DFT results

hydroxylated anatase TiO2(001), with 4.7 terminal OH per nm², surface Ti atom (bonded to 5 O, and to N of the adsorbate; 1.6 Å below the adsorbate-free surface's top heavy atom) beside intact adsorbed 1,2,4-triazole, coverage 0.78 per nm² by PBEsol ΔSCF on r2SCAN+rVV10 geometries (remark: the real surface's full reconstruction is left out; less sure for a transition metal in a compound) → ΔEB(Ti 2p3/2) relative to the substrate line 0.06 eV